Calculated properties

At the HSE06 level, Ge(Zn) in sphalerite (ZnS) (net magnetization 1 μB (q = +1), 0 μB (q = 0)) shows a (1+/0) charge transition level above the VBM of 1.69 eV and a (1+/0) charge transition level below the CBM of 1.69 eV.
At the PBEsol on r2SCAN geometries level, an additional W atom dissolved in a-SiC:H (42% H) (cell average, taking the minimum-energy configuration from each cell) (remark: not checked against measurements; the glass is a bond-switching model; an electronic state is unsure) shows a (1+/0) charge transition level above the VBM of 0.37 eV.
At the DD-RSH-CAM level, interstitial P in rhombohedral Bi2Se3 (R-3m) (remark: a lower state may be missing; spin-orbit coupling matters here, and is left out; a charge may not be stable; this method missed its lab check) shows a (1+/1-) charge transition level above the VBM of 0.66 eV and a (1+/1-) charge transition level below the CBM of 0.09 eV.
At the HSE06 level, Ir on Ga's site in GaAlSb2 (P-4m2) (an ordered alloy) (remark: spin-orbit coupling matters here, and is left out; less sure for a partly filled d or f shell; a lower state may be missing) shows a (1+/0) charge transition level above the VBM of 0.30 eV, a (1+/0) charge transition level below the CBM of 0.79 eV, a (0/1-) charge transition level above the VBM of 0.70 eV and a (0/1-) charge transition level below the CBM of 0.39 eV.
At the DD-RSH-CAM + a hydrogenic model with r2SCAN's band mass level, Si(Pb) in galena (PbS) (No. 225) (remark: spin-orbit coupling matters here, and is left out; this method missed its lab check) shows a (2+/1+) charge transition level above the VBM of 0.59 eV, a (2+/1+) charge transition level below the CBM of 0.00 eV, a (1+/0) charge transition level above the VBM of 0.59 eV and a (1+/0) charge transition level below the CBM of 0.00 eV.
According to DD-RSH-CAM, Br on O's site in Dy2O3 (Ia-3) (remark: a lower state may be missing; the host's gap may be too wide; this method missed its lab check; 4f levels left out) has a (1+/0) charge transition level above the VBM of 5.67 eV, a (1+/0) charge transition level below the CBM of 1.06 eV, a (0/1-) charge transition level above the VBM of 6.39 eV and a (0/1-) charge transition level below the CBM of 0.34 eV.
According to DD-RSH-CAM, Ca(Ga) in α-Ga₂O₃ (remark: the host's gap may be too wide; this method missed its lab check) has a (1+/1-) charge transition level above the VBM of 1.81 eV and a (1+/1-) charge transition level below the CBM of 4.08 eV.
According to HISS, Pt(Si)–Bi(Si) in Si-I (spin-polarized, total moment 1 μB at charge state 0 and 0 μB at charge state -1, not the lowest-energy structure but a metastable one at charge state -1) (remark: the spin is unsure; this method missed its lab check) has a (0/1-) charge transition level above the VBM of 1.06 eV and a (0/1-) charge transition level below the CBM of 0.36 eV.
According to G0W0@r2SCAN + r2SCAN relaxation energies, interstitial C in rhombohedral LaAlO3 (R-3c) (remark: r2SCAN misplaces the host's 4f levels; a lower state may be missing; a charge may not be stable; the host's gap may be too narrow; not converged with the cell's size; not checked against measurements) has a (3+/2+) charge transition level above the VBM of 2.61 eV.
At the DD-r2SCAN level, Mg(B)–C(N) in cubic BN (most stable configuration of each charge state) (remark: not checked against measurements) shows a (1+/0) charge transition level above the VBM of 0.37 eV, a pressure coefficient of ε(+1/0) − EV of -6 meV/GPa and a pressure coefficient of EC − ε(+1/0) of 10 meV/GPa.
According to r2SCAN with HSE06 band edges, Hᵢ in ordered Ga₀.₂₅Al₀.₇₅P (No. 215) (chemically ordered alloy) (remark: a lower state may be missing) has a (1+/1-) charge transition level above the VBM of 1.38 eV and a (1+/1-) charge transition level below the CBM of 0.92 eV.
At the HISS level, As on Ge's site next to a vacancy of Ge in diamond-cubic Ge (Fd-3m) (net spin 1 μB at charge 0 and 0 μB at charge -1) (remark: the spin is unsure; this method missed its lab check) shows a (0/1-) charge transition level above the VBM of 0.40 eV and a (0/1-) charge transition level below the CBM of 0.66 eV.
According to HSE06, Be on Al's site in InAlP2 (P-4m2) (remark: may be too deep; not checked against measurements) has a (0/1-) charge transition level above the VBM of 0.20 eV and a (0/1-) charge transition level below the CBM of 2.07 eV.
According to DD-r2SCAN, P(Si)–F(O) in sinoite (Si₂N₂O) (most stable configuration of each charge state) (remark: not checked against measurements) has a (0/2-) charge transition level above the VBM of 6.25 eV, a pressure coefficient of ε(0/-2) − EV of 33 meV/GPa and a pressure coefficient of EC − ε(0/-2) of 30 meV/GPa.
At the HISS level, Cu(Ti) in rutile TiO₂ (No. 136) (spin-polarized, total moment 5 μB at charge state +2 and 4 μB at charge state +1, not the lowest-energy structure but a metastable one at charge state +1) (remark: the same atoms are lower as another defect; depends on the cell's size; the host itself traps this carrier about as well; this method missed its lab check) shows a (2+/1+) charge transition level above the VBM of 0.87 eV and a (2+/1+) charge transition level below the CBM of 3.29 eV.
At the HSE06 level, I on Sb's site in Al8SbAs7 (F-43m) (an ordered alloy) shows a (2+/0) charge transition level above the VBM of 1.37 eV and a (2+/0) charge transition level below the CBM of 0.30 eV.